DFT results

Formula & Space group & Case & Method & Remark & Result \\
\hline
MgLaSc2Pd4 & R-3m & Ta substituting for Sc, 1 in 8 & HSE & - & density of states within about 0.4 eV of the Fermi level 0.535 states/eV per atom \\
ZrPt$_{2}$S$_{2}$Se$_{4}$ & Cm, monoclinic & two-dimensional crystal, 1 ML & sX-LDA & - & theoretical band gap 1.13 eV \\
ordered Hf$_{0.5}$Ti$_{0.5}$CuGe$_{2}$ & P4mm, tetragonal & - & r²SCAN & - & lattice constant a 3.724 Å; lattice constant c 8.944 Å \\
Al$_{6}$N$_{2}$P$_{3}$As & Cm, monoclinic & - & GGA-PBEsol & - & volume 16.7 Å³ per atom \\
Ga3TeSeS & - & sheet & LDA & - & theoretical widest gap near the Fermi level 1.271 eV; theoretical gap between filled and empty levels 1.271 eV \\
Ag$_{2}$Cu & P4/nmm, tetragonal & substitutional Pd impurity at the Ag site ($\mathrm{Pd_{Ag}}$) (13-fold site), substitution level 1/16 & SCAN+rVV10 & - & density of states within about 0.4 eV of the Fermi level 0.279 states/eV per atom \\
RuOsTe4 & P2/m & (110) surface, 12.8 Å film & LDA & - & electron affinity 4.36 eV \\
TaMoS4 & R3m & neutral S vacancy (site 2 of 4), 24-atom cell & r2SCAN+D3(BJ)-ATM+SOC & - & density of states within about 0.4 eV of the Fermi level 0.199 states/eV per atom \\
LaCuO$_{3}$ & P2$_{1}$/c, monoclinic & neutral O vacancy ($\mathrm{V_{O}}$) (site 3 of 3), 40-atom supercell, referenced to the pure elements & r2SCAN+D4 & - & formation energy 1.64 eV \\
B2PSb & R3m & - & HSE & doubtful: it includes the strain energy of another functional's geometry & formation energy 0.08 eV per atom \\
ZrSHCl & R3m & sheet, 2 layers & rev-vdW-DF2 & doubtful & electron affinity 6.02 eV \\
Y$_{4}$N$_{3}$ & I4/mmm, tetragonal & - & r²SCAN & - & lattice constant a 4.917 Å; lattice constant c 9.833 Å; density 5.556 g/cm³; mean distance to the nearest neighbour 2.412 Å; shortest distance between two atoms 2.351 Å \\
MgVN$_{2}$ & R-3m, rhombohedral & - & GGA-PBEsol & - & formation energy -1.08 eV per atom \\
(1 1 0)-oriented Cs$_{2}$S surface & Pnma, orthorhombic & 13.5 Å slab & LDA & - & electron affinity 1.39 eV \\
Pb8Mg2Te5SSe4 & Amm2 & - & PET-OMat-S (machine-learned potential) & - & volume 31.4 Å³ per atom \\
Au2Ag2Ga & C2/c & - & HSEsol & - & density of states within about 0.4 eV of the Fermi level 0.255 states/eV per atom \\